Simulation summary

Within DFT-r2SCAN, the neutral nitrogen vacancy ($\mathrm{V_{N}}$) in ZnAlON (Pmc2$_{1}$, orthorhombic) (N-rich chemical potentials) is found to have a ΔE$_{f}$ of 4.35 eV.
a (10$\bar{1}$1)-oriented LaNiCuAl surface (R3m, rhombohedral) (Al-terminated, with Ni beneath) was studied in DFT-r2SCAN, where its work function φ equals 4.17 eV.
A dilute Hf impurity in Cr$_{2}$AlC MAX phase (P6$_{3}$/mmc, hexagonal) was studied in DFT-r2SCAN (remark: it replaces Cr; with a chemical potential of -0.06 eV for the replaced atom), where its solution enthalpy referenced to the pure solute element equals -0.28 eV.
Within r2SCAN with HSE06 band edges, fluorine on the oxygen site ($\mathrm{F_{O}}$) in K2NiF4-type Ca$_{2}$SiO$_{4}$ (lattice site 4e (0, 0, 0.16), growth environment where the defect forms most readily) (remark: further charges may be stable) is found to have a defect formation energy E^f for a mid-gap Fermi level of 0.17 eV.